r2SCAN-D4//ωB97X-D3(BJ) gives gaseous PtOBr⁻ (triplet, anion of: bromooxoplatinum) (remark: the singlet is spin-contaminated, so the true gap is probably about twice this) an electronic energy of the singlet state with respect to the triplet state of 0.30 eV.